Calculated properties

The (010) surface of WNiCa2O6 [P21/c, No. 14] (11.0 Å thick film) was studied in HSE, where its ionization energy equals 6.38 eV. The (100) surface of Ga3IrCa [I4mm, No. 107] (6.3 Å thick film) was studied in HSE, where its computed VBM–CBM gap equals 0.00 eV. Within LDA, the (0001) surface of Zn2PdMg4 [R-3m, No. 166] (21.6 Å thick film) is found to have a vacuum work function of 3.58 eV. Within HSE, the (11-20) surface of In5Te2SeS2 [R-3m] (8.3 Å film) is found to have a computed VBM–CBM gap of 0.00 eV.